Within GGA-PBEsol, the neutral Nb_Zr defect (site 1 of 2) in HfN₄NbZr₂ (No. 119) (32-atom cell, from the pure elements) (remark: doubtful) is found to have a formation energy of 1.4 eV.

Within HSE06 hybrid DFT, the neutral Baᵢ defect in AgBa₂Pd₃Sb₄ (No. 115) (30-atom cell, from the pure elements) (remark: doubtful: it includes the strain energy of another functional's geometry) is found to have a formation energy of 3.0 eV.

The neutral Oᵢ defect in Ba₃O₉ScTa₂ (No. 164) (30-atom cell, from the pure elements) was studied in MACE-MPA-0 (machine-learned potential), where its formation energy equals -0.5 eV.

The neutral V_Ni defect (8-fold site) in Ga₆Ni₄Y (No. 187) (33-atom cell, from the pure elements) was studied in r2SCAN+rVV10, where its formation energy equals 1.3 eV.

The neutral V_Ta defect (site 1 of 2) in Nb₂Ru₇Ta₂Ti₃ (No. 6) (28-atom cell, from the pure elements) was studied in SevenNet-l3i5 (machine-learned potential), where its formation energy equals 1.3 eV.

A neutral Zn vacancy in HfNbZn2 (P4/mmm) (32-atom cell, from the pure elements) was studied in GGA-PBEsol, where its formation energy equals 2.3 eV.

The neutral V_Si defect (site 1 of 10) in Si₅Sn (No. 1) (36-atom cell, Sn-rich) was studied in GGA-PBEsol, where its formation energy equals 1.9 eV.

The neutral V_Al defect (site 2 of 3) in Al₇As₄GaSb₄ (No. 146) (32-atom cell, from the pure elements) was studied in HSE06 hybrid DFT (remark: doubtful: it includes the strain energy of another functional's geometry), where its formation energy equals 2.7 eV.

The neutral V_Ni defect (8-fold site) in Al₅Ni₃Pt₂ (No. 123) (40-atom cell, from the pure elements) was studied in r2SCAN meta-GGA, where its formation energy equals 1.0 eV.

The neutral V_S defect (site 5 of 5) in Mg₂S₅SeZn₄ (No. 8) (36-atom cell, from the pure elements) was studied in DFT-LDA (remark: doubtful: it includes the strain energy of another functional's geometry), where its formation energy equals 4.3 eV.

Within optB86b-vdW, the neutral Gaᵢ defect in GaIn₃PSb₃ (No. 160) (32-atom cell, from the pure elements) (remark: doubtful: it includes the strain energy of another functional's geometry) is found to have a formation energy of 1.2 eV.

Within HSE06 hybrid DFT, the neutral Cᵢ defect in NO₃Zr₈ (No. 12) (36-atom cell, from the pure elements) (remark: doubtful: it includes the strain energy of another functional's geometry) is found to have a formation energy of -1.1 eV.